We ran r2SCAN+rVV10 with HSE06 band edges on AlSb(110)/Cu₂ZnGeS₄(110) and found that its valence band offset E_v(film) − E_v(substrate) is 0.693 eV and its conduction band offset E_c(film) − E_c(substrate) is 0.585 eV. We ran r2SCAN+rVV10 with HSE06 band edges on AlF₃(01-12)/cubic C(100) and found that its valence band offset E_v(film) − E_v(substrate) is -6.19 eV and its conduction band offset E_c(film) − E_c(substrate) is -0.753 eV. We ran r2SCAN+rVV10 with HSE06 band edges on R3m MoS2(0001) on Pna21 MgSiN2(010) and found that its valence band offset E_v(film) − E_v(substrate) is 0.804 eV and its conduction band offset E_c(film) − E_c(substrate) is -3.37 eV. When 6H SiC(10-10) on P63mc AlN(10-10) is calculated with r2SCAN+rVV10 with HSE06 band edges, the valence band offset E_v(film) − E_v(substrate) is 1.90 eV and the conduction band offset E_c(film) − E_c(substrate) is -0.832 eV. We ran r2SCAN+rVV10 with HSE06 band edges on R3m Ga3PO7(11-20) on Fm-3m K2SnCl6(100) and found that its valence band offset E_v(film) − E_v(substrate) is -0.299 eV. When HgCdO₂(11-1)/GaAs(110) is calculated with r2SCAN+rVV10 with HSE06 band edges, the valence band offset E_v(film) − E_v(substrate) is -1.40 eV and the conduction band offset E_c(film) − E_c(substrate) is -0.859 eV. When Cs₂SnCl₆(110)/GaAs(110) is calculated with r2SCAN+rVV10 with HSE06 band edges, the valence band offset E_v(film) − E_v(substrate) is -3.12 eV and the conduction band offset E_c(film) − E_c(substrate) is -0.506 eV. We ran r2SCAN+rVV10 with HSE06 band edges on hexagonal MoTe₂(0001)/AlPO₄(0001) and found that its valence band offset E_v(film) − E_v(substrate) is 3.06 eV and its conduction band offset E_c(film) − E_c(substrate) is -3.58 eV. When I4/mmm SnF4(001) on Fm-3m BaO(100) is calculated with r2SCAN+rVV10 with HSE06 band edges, the valence band offset E_v(film) − E_v(substrate) is -5.30 eV and the conduction band offset E_c(film) − E_c(substrate) is -2.98 eV. When Ba₂ZnAs₂(110)/CuPN₂(110) is calculated with r2SCAN+rVV10 with HSE06 band edges, the valence band offset E_v(film) − E_v(substrate) is 1.01 eV and the conduction band offset E_c(film) − E_c(substrate) is -1.16 eV. We ran r2SCAN+rVV10 with HSE06 band edges on TlBiTe₂(11-20)/Si(110), fit 4 and found that its valence band offset E_v(film) − E_v(substrate) is -0.0725 eV and its conduction band offset E_c(film) − E_c(substrate) is -0.992 eV. When ZnTe(110)/CuInO₂(01-12) is calculated with r2SCAN+rVV10 with HSE06 band edges, the valence band offset E_v(film) − E_v(substrate) is 0.821 eV and the conduction band offset E_c(film) − E_c(substrate) is 1.17 eV. When F-43m SiC(111)A on P63/mmc Sc2O2S(0001), fit 2 is calculated with r2SCAN+rVV10 with HSE06 band edges, the valence band offset E_v(film) − E_v(substrate) is 0.769 eV and the conduction band offset E_c(film) − E_c(substrate) is -0.250 eV. When GaP(111)B/ε-GaSe(0001) is calculated with r2SCAN+rVV10 with HSE06 band edges, the valence band offset E_v(film) − E_v(substrate) is 1.21 eV and the conduction band offset E_c(film) − E_c(substrate) is 1.64 eV. We ran r2SCAN+rVV10 with HSE06 band edges on La₂O₂S(01-11)/KCl(100) and found that its valence band offset E_v(film) − E_v(substrate) is 1.95 eV and its conduction band offset E_c(film) − E_c(substrate) is -0.561 eV. When TeO₃(10-11)/ZnF₂(100) is calculated with r2SCAN+rVV10 with HSE06 band edges, the valence band offset E_v(film) − E_v(substrate) is 1.18 eV and the conduction band offset E_c(film) − E_c(substrate) is -1.83 eV.